r²SCAN+rVV10//rev-vdW-DF2 run on dissociation step *CH3OH → *CH3 + *OH on the (10-15) facet of Ru (remark: the same calculation in rev-vdW-DF2 missed its lab check; a lower path, on which other bonds change too, may exist) finished: activation energy (Ea) relative to the adsorbed reactant state = 1.24 eV, saddle-point energy with respect to the gaseous reactant = 0.04 eV
RPBE//rev-vdW-DF2 run on reaction Si(CH3)3(N(CH3)2)* → Si(CH3)2(N(CH3)2)* + CH3* on Mo(110) (remark: the reactant is unbound in this method, so this means little) finished: activation energy (Ea) relative to the adsorbed reactant state = 0.82 eV
optB88-vdW//rev-vdW-DF2 run on reaction SiH3* → SiH2* + H* on Si-terminated ZrSi2(021) (axes c < a < b) (remark: the same calculation in rev-vdW-DF2 missed its lab check) finished: activation energy (Ea) relative to the adsorbed reactant state = 0.59 eV
RPBE//rev-vdW-DF2 run on reaction cyclo[CH2CH2CHCHCH]* → CpH* + H* on Si/Ti-terminated C54-TiSi2(131) (axes a < b < c) finished: activation energy (Ea) relative to the adsorbed reactant state = 0.56 eV
optB88-vdW//rev-vdW-DF2 run on N(CH3)2* → CH3NCH2* + H* on the Al-terminated RuAl(100) surface (remark: the same calculation in rev-vdW-DF2 missed its lab check) finished: activation energy (Ea) relative to the adsorbed reactant state = 1.17 eV
r²SCAN+rVV10//rev-vdW-DF2 run on Ta((CH3)3CNH)(NH3)(ad) → Ta(NH3)(ad) + (CH3)3CNH(ad) (ε-TaN(10-11) slab, N termination) (remark: the same calculation in rev-vdW-DF2 missed its lab check) finished: activation energy (Ea) relative to the adsorbed reactant state = 0.99 eV
RPBE//rev-vdW-DF2 run on transfer of one nitrogen atom from adsorbed HCN to the Mo/N-terminated β-Mo2N(001) surface to leave adsorbed CH finished: activation energy (Ea) relative to the adsorbed reactant state = 1.53 eV, saddle-point energy with respect to the gaseous reactant = 0.02 eV
r²SCAN+rVV10//rev-vdW-DF2 run on reaction Ti(CH3CH(CH3)OH)N* → TiN* + CH3CH(CH3)OH* on N/Ti-terminated TiN(100) (remark: the same calculation in rev-vdW-DF2 missed its lab check) finished: activation energy (Ea) relative to the adsorbed reactant state = 0.49 eV
r²SCAN+rVV10//rev-vdW-DF2 run on CH3CH(O)CH2NCH2(ads) → CH3CH(O)CH2NCH(ads) + H(ads) on Ni-terminated δ-Ni2Si(100) (axes b < a < c) (remark: the same calculation in rev-vdW-DF2 missed its lab check) finished: activation energy (Ea) relative to the adsorbed reactant state = 0.36 eV
r²SCAN+rVV10//rev-vdW-DF2 run on SiH3* → SiH2* + H* on the Si-terminated NiSi2(111) surface (remark: the same calculation in rev-vdW-DF2 missed its lab check) finished: activation energy (Ea) relative to the adsorbed reactant state = 0.82 eV
RPBE//rev-vdW-DF2 run on AlH2I* dissociation to AlHI* + H* at the (111) surface of copper finished: activation energy (Ea) relative to the adsorbed reactant state = 0.09 eV, saddle-point energy with respect to the gaseous reactant = -0.94 eV
RPBE//rev-vdW-DF2 run on surface reaction CH3C(CH2)NC_ads → CH3C(CH)NC_ads + H_ads on NiSi(111), Ni/Si termination (remark: the surface itself rearranges; the barrier may be far too high, as the path may not begin at the reactant's lowest pose) finished: activation energy (Ea) relative to the adsorbed reactant state = 1.50 eV
r²SCAN+rVV10//rev-vdW-DF2 run on ring-opening step cyclo[C(CH2CH3)(O)CHCCHCH]* -> CH3CH2C(O)CHCCHCH* on the Ir(211) surface (remark: the same calculation in rev-vdW-DF2 missed its lab check) finished: activation energy (Ea) relative to the adsorbed reactant state = 0.85 eV
RPBE//rev-vdW-DF2 run on dissociation step *CHCCHCHC → *CCHCHC + *CH on the (111) facet of Rh finished: activation energy (Ea) relative to the adsorbed reactant state = 0.88 eV
optB88-vdW//rev-vdW-DF2 run on CNH* → CN* + H* on the Si-terminated NbSi2(10-12) surface (remark: the same calculation in rev-vdW-DF2 missed its lab check; the surface itself rearranges) finished: activation energy (Ea) relative to the adsorbed reactant state = 1.37 eV
rev-vdW-DF2 run on decomposition of the OH adsorbate to H and O adatoms on mixed Al/Rh-terminated RhAl(110) (remark: this method missed its lab check) finished: activation energy (Ea) relative to the adsorbed reactant state = 0.84 eV
rev-vdW-DF2 run on the reaction CH3C(C)CH2* → CH3C(C)CH* + H* on Si-terminated TaSi2(10-12) (remark: this method missed its lab check; the surface itself rearranges) finished: activation energy (Ea) relative to the adsorbed reactant state = 0.65 eV
optB88-vdW//rev-vdW-DF2 run on reaction cyclo[CCH2CHCHCHCHCHCH]* → CH2CCHCHCHCHCHCH* on Al-terminated θ-CuAl2(001) (remark: the same calculation in rev-vdW-DF2 missed its lab check) finished: activation energy (Ea) relative to the adsorbed reactant state = 1.24 eV
r²SCAN+rVV10//rev-vdW-DF2 run on decomposition of the ZnCl adsorbate to Zn and Cl adatoms on nickel (111) (remark: the same calculation in rev-vdW-DF2 missed its lab check) finished: activation energy (Ea) relative to the adsorbed reactant state = 0.14 eV
optB88-vdW//rev-vdW-DF2 run on reaction AlCpI2* → AlI2* + (Cp)* on Al/Ni-terminated NiAl(110) (remark: the same calculation in rev-vdW-DF2 missed its lab check) finished: activation energy (Ea) relative to the adsorbed reactant state = 0.42 eV, saddle-point energy with respect to the gaseous reactant = -1.57 eV
rev-vdW-DF2 run on surface reaction CH3N_ads → CH2N_ads + H_ads on Al3Sc(111), Al/Sc termination (remark: this method missed its lab check) finished: activation energy (Ea) relative to the adsorbed reactant state = 0.95 eV
rev-vdW-DF2 run on reaction Al(N(CH3)2)2(CH3O)* → Al(N(CH3)2)(CH3O)* + N(CH3)2* on Al-terminated Al3Ta(110) (remark: this method missed its lab check) finished: activation energy (Ea) relative to the adsorbed reactant state = 0.93 eV, saddle-point energy with respect to the gaseous reactant = -2.49 eV
r²SCAN+rVV10//rev-vdW-DF2 run on the reaction Al(CH3)Cl2* → AlCl2* + CH3* on Al/Ir-terminated IrAl(110) (remark: the same calculation in rev-vdW-DF2 missed its lab check; an earlier saddle may be higher; only an estimate, as no saddle converged) finished: activation energy (Ea) relative to the adsorbed reactant state = 0.03 eV, saddle-point energy with respect to the gaseous reactant = -2.13 eV
r²SCAN+rVV10//rev-vdW-DF2 run on splitting of SiClOH* into OH* and SiCl* on the tetragonal MoSi2(112) surface with silicon as the outermost layer (remark: the same calculation in rev-vdW-DF2 missed its lab check; the surface itself rearranges) finished: activation energy (Ea) relative to the adsorbed reactant state = 0.49 eV